Computed values

formula & symmetry & system & method & lowest optical phonon frequency at Γ (imaginary shown as negative) [1/cm] \\
\hline
hexagonal CNa6S & P-6m2 & - & PET-MAD-S 1.6 (machine-learned potential) & -115.5 \\
CdZnW2O8 & P2 & - & PBEsol & 72.43 \\
zinc-blende indium arsenide & - & +2% [111] uniaxial strain, lateral dimensions fixed & GFN1-xTB (tight binding) & 218.7 \\
rhombohedral BiS3Sb & R3m & - & LDA & 53.77 \\
monoclinic CGe2Pb2 & Cm & - & PET-OMAD-S (machine-learned potential) & 19.54 \\
CuAlTe2 & P3m1 & -3% biaxial strain in the (0001) plane, other dimensions held & PBEsol & 27.18 \\
orthorhombic Ir2NiCuAl4 intermetallic & Cmmm & - & LDA & 82.25 \\
monoclinic titanium molybdenum tin telluride TiMo2SnTe8 & C2/m & - & SevenNet-0 (machine-learned potential) & -67.28 \\